Calculated properties

Si(111), with one OH on each top Si atom, reaction O-H* + HfCl4 → O-HfCl3* + HCl (first ligand exchange), 1.15 nm² cell
functional: RPBE//r²SCAN+rVV10
remark: not checked against measurements
adsorption energy before reaction (negative if bound): 0.71 eV
energy of the separated products relative to the separated reactants: 0.07 eV
energy of the adsorbed products relative to the separated reactants, before desorption: 0.56 eV
desorption energy of the gas-phase product: -0.49 eV

amorphous InGaZnO_x (In/Ga/Zn molar ratio 5/1/3), O atom (bonded to 3 In and 1 Zn; 3.36 Å from the defect) at an O vacancy (charge 0; the missing O was bonded to 2 In, 1 Ga and 1 Zn; nearest metals In at 1.6 Å, In at 2.0 Å, Zn at 2.5 Å, Ga at 2.8 Å and Zn at 3.6 Å)
functional: HSE06 on r²SCAN geometries
remark: such values missed their lab check; a learned potential made the glass
¹⁷O quadrupole coupling constant (C_Q): 1.45 MHz

TiH(NH2)F adsorbed on N/Ti-terminated TiN(100)
functional: rev-vdW-DF2
d<sub>min</sub>(Ti–N), adsorbate Ti to surface N: 1.90 Å
shortest Ti-Ti bond length at the adsorbate/surface interface: 2.91 Å
d<sub>min</sub>(F–Ti), adsorbate F to surface Ti: 2.29 Å
d<sub>min</sub>(H–Ti), adsorbate H to surface Ti: 1.92 Å
d<sub>min</sub>(N–Ti), adsorbate N to surface Ti: 2.27 Å
Ti–F bond length in the adsorbate: 1.90 Å

zirconium disilicide in Cmcm, No. 63, off-center substitutional Zr at the Si site, the 4c Si site whose nearest neighbor is Si at 2.39 Å
functional: r²SCAN + dilute-defect thermodynamics
remark: not checked against measurements
E<sub>f</sub>,eff (low T, stoichiometric composition): 3.99 eV

amorphous Ga-Zn oxide (Ga:Zn = 1:2), Zn atom (bonded to 4 O; 3.54 Å from the defect) at interstitial H (charge -1; as H on metal; nearest metals Zn at 1.7 Å, Zn at 1.7 Å, Zn at 2.8 Å, Ga at 2.8 Å and Zn at 3.1 Å)
functional: DFT-r2SCAN
remark: such values missed their lab check; a learned potential made the glass; usually not the lowest form at this charge
⁶⁷Zn quadrupolar coupling constant C_Q: -19.7 MHz
EFG asymmetry parameter η: 0.42

O<sub>2</sub>_i molecule in a-In-Ga-Zn-O at an In:Ga:Zn atomic ratio of 5:1:6, at a site beside a void where it rests at charge 0 as a triplet O2 molecule, with O bonded to no metal, and O bonded to no metal, Fermi level at the conduction band minimum, against O2 gas
functional: DFT-r2SCAN
remark: a learned potential made the glass; not checked against measurements, and a related check on crystals missed; without dispersion; one site in one model
formation energy in charge state 0: 0.82 eV
formation energy in charge state -1: 0.38 eV

vitreous SiO<sub>2</sub>, reaction Si-O + CH3OH → Si-OCH3 + H-O of one molecule with one Si-O bond, at one 1.63 Å bond picked as typical, with the attacked Si bonded to 4 O, and the leaving O to 2 Si at an angle of 126° to the bond
functional: PBE0-D3(BJ) on r²SCAN+rVV10 geometries
remark: the same calculation in r2SCAN+rVV10 missed its lab check on reaction energies; a learned potential made the glass
Δ<sub>r</sub>E relative to the infinitely separated molecule and glass, negative if exoergic: 0.84 eV

amorphous In-Ga oxide (In:Ga = 1:2), O atom (bonded to 1 In and 2 Ga; 3.11 Å from the defect) at an O vacancy holding one H (charge +1; as H on metal; the missing O was bonded to 1 In and 2 Ga; nearest metals Ga at 1.9 Å, Ga at 2.0 Å, In at 2.3 Å, In at 3.3 Å and Ga at 3.5 Å)
functional: HSE06 on r²SCAN geometries
remark: such values missed their lab check; a learned potential made the glass
¹⁷O quadrupole coupling constant (C_Q): 6.30 MHz

splitting of chemisorbed CH<sub>3</sub>CHCH into adsorbed CH<sub>2</sub>CHCH and a hydrogen adatom on Si-terminated MoSi<sub>2</sub>(112) with the tetragonal structure
functional: RPBE//rev-vdW-DF2
remark: not checked against measurements
reaction energy E<sub>rxn</sub>, non-interacting separate adsorbates: 0.08 eV

iridium in Fm-3m, No. 225, Ca substituting for Ir at the (111) coherent twin boundary
functional: RPBE on r²SCAN geometries
remark: not checked against measurements; the reference site may not be converged
segregation energy at the site closest to the fault plane (negative = bound): -0.141 eV
E<sub>seg</sub> at the most stable site near the fault, negative for binding: -0.138 eV

unsupported 6-cation-layer (001) slab cleaved from ferroelectric o-HfO<sub>2</sub> (Pca21), polar axis c, at +3% biaxial strain, bare, faces named by its polarization as cut
functional: LDA on r²SCAN+rVV10 geometries
remark: not checked against measurements; the film left that phase as it relaxed, and what it became depends on the search
slab excess energy over the equally strained bulk, divided by the combined area of both faces: 1.487 J/m2
energy above the unstrained bulk P21/c phase: 603.7 meV per cation
vacuum level difference between the polar faces (positive minus negative): 0.00 eV

aqueous cleavage of the Si-O bond of Si(CH=CH2)(OH)2-OSiH3 (a cluster model of a low-k film or a silane's monolayer) by H3PO4, 3 further explicit waters, etchant at 1 mol/L, an alternative to the lowest path found, associative path
functional: ωB97M-V/SMD//B3LYP-D4
remark: this method missed its lab check
activation free energy at 25 °C (largest rise from the reactants or any earlier minimum): 89.8 kJ/mol

β-Si3N4(0001) with 6.0 NH2 and 6.0 NH per nm², C atom (in C4H12HfN2; bonded to 3 H and N; one of 4 alike) of the adsorbed product of the step N-H* + N-Hf(NMe2)3* → (N)2Hf(NMe2)2* + HNMe2 (earlier: Hf(NMe2)4 binds at N-H and loses NMe2 as HNMe2), coverage 0.67 per nm²
functional: PBEsol ΔSCF on r²SCAN+rVV10 geometries
remark: not checked against measurements; the product may have lower forms
C 1s core-level shift with respect to C bound to 3 H and N in gas-phase Hf(NMe2)4: -1.23 eV

perovskite-phase BaTiO<sub>3</sub> with Ge occupying 1 of the Ti sites in 8 formula units, stress-free, space group R3m, pseudocubic axes a ≤ b ≤ c
functional: DFT (LDA)
remark: not checked against measurements; the cell is polar, so this may be a frozen ferroelectric's response; includes local shifts around the defects
ionic dipole moment per unit volume from formal charges: 11.5 μC/cm2

the gas-phase reaction [BeEt2]2 → 2 BeEt2
functional: a collision-limit estimate on ωB97M(2)//PBE0-D3(BJ)
remark: not checked against measurements
log10 k<sub>∞</sub> (s⁻¹), upper bound, 200 °C: 9.8
log10 k<sub>∞</sub> (s⁻¹), upper bound, 300 °C: 11.6
log10 k<sub>∞</sub> (s⁻¹), upper bound, 400 °C: 12.8

polar orthorhombic (Pca21) HfO2 with Al on 12.5% of the cation sites and compensating vacancies on 3.12% of the O sites, with the dopants clustered on neighbouring sites, stress-free, Hf28Al4O62 cell, uniform polarization reversal with oxygen crossing the cation planes, through Pbcm
functional: r²SCAN+rVV10
remark: not checked against measurements
energy barrier to polarisation reversal, ΔE<sub>b</sub>: 172.0 meV per formula unit
end-point energy difference of the switching path (final minus initial) at fixed dopant arrangement: 44.9 meV per formula unit
P<sub>s</sub> along c (ΔP/2): 82.8 μC/cm2

CH<sub>3</sub>N(C)CH adsorbed on the Ni(111) surface
functional: rev-vdW-DF2
adsorbate net charge from Bader charge analysis: -0.55 e
work function change upon adsorption at one adsorbate per 0.85 nm²: -1.09 eV
highest unscaled harmonic adsorbate frequency ω<sub>max</sub>: 3057 cm-1

alpha-aluminum oxide, C<sub>Al</sub>–H<sub>i</sub> pair, charge -1, spin 1/2, about C1 symmetry, nucleus: Al with 6 O at 1.77 to 2.04 Å, 2.79 Å from the atom with the most spin
functional: r²SCAN on HSE06 geometries
remark: this charge is never the stable one
²⁷Al C<sub>Q</sub>: -5.54 MHz
atomic spin population (Voronoi partitioning): 0.009 electrons

electron-impact cracking of ReO<sub>2</sub>Cl gas to ReOCl⁺ + O + 2e⁻
functional: r²SCAN-D4//ωB97X-D3(BJ)
remark: not checked against measurements
E<sub>th</sub> (thermochemical, 0 K): 15.85 eV

gaseous SOBr2, name: thionyl bromide
functional: r²SCAN-D4//ωB97X-D3(BJ)
remark: not checked against measurements
IP_vert: 10.34 eV
adiabatic IP: 10.09 eV
VEA: 1.15 eV
adiabatic electron affinity (AEA): 2.81 eV
vertical detachment energy (VDE) of the anion: 4.12 eV

CH<sub>3</sub>OH* -> CH<sub>3</sub>O* + H* on PtSi(011) with Si termination, in the b < a < c setting
functional: RPBE//rev-vdW-DF2
remark: not checked against measurements
reaction energy E<sub>rxn</sub>, non-interacting separate adsorbates: -1.54 eV

reaction CH3C* → CH3* + C* on Sc/Si-terminated ScSi(010) (axes c < a < b)
functional: rev-vdW-DF2
remark: this method missed its lab check
E<sub>a</sub> from the adsorbed reactant: 1.50 eV

Zn,O-codoped wurtzite AlN with 8.33% of the cation sites occupied by Zn and 8.33% of the anion sites by O, stress-free, one quasi-random Al44Zn4N44O4 cell
functional: DFT-r2SCAN
remark: not checked against measurements
lattice parameter a: 3.117 Å
c-axis length: 4.998 Å

amorphous InGaZnO_x (In/Ga/Zn molar ratio 1/3/2), In atom (neighbours O at 2.05, 2.06, 2.08 and 2.11 Å; nearest metal Zn at 3.10 Å; 3.49 Å from the defect) at interstitial H (charge +1; as a hydroxyl; nearest metals Zn at 2.5 Å, In at 2.7 Å, Zn at 2.8 Å, Ga at 3.0 Å and Zn at 3.0 Å)
functional: DFT-r2SCAN
remark: such values missed their lab check, which had only other elements; a learned potential made the glass
¹¹⁵In quadrupolar coupling constant C_Q: 291 MHz
EFG asymmetry parameter η: 0.19

lone Mo adatom on Mo(110) strained biaxially by −3%
functional: r²SCAN+rVV10
shortest interatomic distance to Mo at the equilibrium adsorption site (lowest in energy): 2.40 Å
Δz from the clean surface's topmost atom, at the most stable binding site: 1.86 Å
Bader charge at the preferred adsorption site: -0.07 e
size of the adatom's Hirshfeld spin moment at its lowest-energy binding site: 0.00 μ_B

transition state of the gas-phase oxidative addition WCp2 + SiH4 → WH(SiH3)Cp2, triplet path
functional: ωB97X-D3(BJ)
breaking silicon–hydrogen bond distance: 1.54 Å
Mayer bond index of the breaking Si···H bond: 0.76
r(W–Si) for the bond being formed: 2.89 Å
Mayer bond order between the bond-forming W and Si atoms: 0.33
r(W–H) for the bond being formed: 2.21 Å
Mayer bond order between the bond-forming W and H atoms: 0.15

beta-gallium(III) oxide, Hf<sub>Ga</sub>, octahedral Ga site, charge +1
functional: r²SCAN + T-matrix
remark: not checked against measurements; the defect's scattering is probably a little low; a weak resonance can come from the cell's size
resonance frequency for phonon scattering: 2.3 THz

reaction H2* + I* → HI* + H* on Al-terminated γ-TiAl(110)
functional: optB88-vdW//rev-vdW-DF2
remark: the same calculation in rev-vdW-DF2 missed its lab check; probably too high; only an estimate, as no saddle converged
barrier height from the separately adsorbed reactants: 1.56 eV

HfO<sub>2</sub> (polar orthorhombic, Pca2_1) co-doped with La on 6.25% and Gd on 6.25% of cation sites, with charge-compensating vacancies on 3.12% of the O sublattice, stress-free, one quasi-random Hf28La2Gd2O62 cell, uniform polarization reversal through the tetragonal structure
functional: DFT (LDA)
remark: not checked against measurements; includes an atom's hop to another site
energy barrier to polarisation reversal, ΔE<sub>b</sub>: 17.7 meV per formula unit
end-point energy difference of the switching path (final minus initial) at fixed dopant arrangement: 1.2 meV per formula unit
P<sub>s</sub> along c (ΔP/2): 37.2 μC/cm2

TaH3Cp adsorbed on Si-terminated TaSi2(10-12)
functional: rev-vdW-DF2
remark: the surface itself rearranges
adsorbate net charge from Bader charge analysis: -0.32 e
work function change upon adsorption at one adsorbate per 1.53 nm²: -0.73 eV
highest unscaled harmonic adsorbate frequency ω<sub>max</sub>: 3161 cm-1

Cu in place of one W atom 3.1 Å below the W(100) surface
functional: BEEF-vdW on rescaled rev-vdW-DF2 geometries
remark: the same calculation in rev-vdW-DF2 missed its lab check on pure metals
E<sub>sub</sub> (Cu replacing W, solid Cu and W as references): 1.58 eV
energy of the impurity at this site relative to the same kind of site 4.6 Å deep (negative means more stable here): -0.11 eV

the reaction SiH2OCH3* → CH3O* + SiH2* on Si-terminated NbSi2(10-12)
functional: optB88-vdW//rev-vdW-DF2
remark: the same calculation in rev-vdW-DF2 missed its lab check; the surface itself rearranges
E<sub>a</sub> from the adsorbed reactant: 0.23 eV